DFT (r2SCAN) run on HfGe in Pnma finished: B0 = 137 GPa